{"compound": "pristine (0001) facet of α-phase Al2O3", "system": "C atom (bonded to H, C and 2 Co, and to Al of the surface) of intact adsorbed dicobalt hexacarbonyl tert-butylacetylene, surface coverage 0.73 nm⁻²", "method": "r2SCAN+rVV10", "remark": "a bond of the surface opens", "bond length C-H [Å]": 1.10, "bond length C-C [Å]": 1.36, "shortest bond length C-Co [Å]": 1.96, "longest bond length C-Co [Å]": 2.02, "bond length C-Al (to the surface) [Å]": 2.16, "height above the adsorbate-free surface's top heavy atom [Å]": 2.5}
{"compound": "hydroxylated α-cristobalite SiO2(101) (single silanols, 4.9 OH/nm²)", "system": "C atom (in C9H24N3O3Zr; bonded to 2 H, N and C; one of 2 alike) of the adsorbed product of the step O-Zr(NEtMe)3* + O3 → O-Zr(NEtMe)2(NMeCHMe-OOOH)* (earlier: Zr(NEtMe)4 binds at O-H and loses NEtMe as HNEtMe), surface coverage 0.61 nm⁻²", "method": "r2SCAN+rVV10", "remark": "the product may have lower forms", "bond length C-H [Å]": 1.10, "bond length C-N [Å]": 1.45, "bond length C-C [Å]": 1.52, "height above the adsorbate-free surface's top heavy atom [Å]": 2.6}